| formula | case | functional | remark | shortest edge of the pseudocubic cell [Å] | middle edge of the pseudocubic cell [Å] | longest edge of the pseudocubic cell [Å] |
|---|---|---|---|---|---|---|
| polar orthorhombic (Pca21) ZrO2 with Ge on 6.25% of the cation sites | in-plane lattice fixed to the polar phase's (001) plane at -2% biaxial strain, most stable orientation of this phase, one Zr30Ge2O64 special quasirandom structure | DFT-r2SCAN | not checked against measurements | 4.952 | 5.212 | 5.328 |
| tetragonal (P42/nmc) HfO2 with B on 6.25% of the cation sites and compensating vacancies on 1.56% of the O sites | stress-free, one quasi-random Hf30B2O63 cell | DFT-PBEsol | not checked against measurements; the tetragonal cell is distorted, and is tetragonal only on average | 5.044 | 5.052 | 5.170 |
| tetragonal (P42/nmc) ZrO2 with Se on 1.56% of the anion sites | stress-free, Zr32O63Se cell | DFT (LDA) | not checked against measurements; the tetragonal cell is distorted, and is tetragonal only on average | 5.069 | 5.070 | 5.173 |
| centrosymmetric orthorhombic (Pbcn) Hf0.5Zr0.5O2 with Ti dopants on 6.25% of the metal sites | in-plane lattice fixed to the polar phase's (001) plane at -1% biaxial strain, most stable orientation of this phase, one Hf15Zr15Ti2O64 special quasirandom structure | DFT-r2SCAN | not checked against measurements | 4.980 | 5.212 | 5.665 |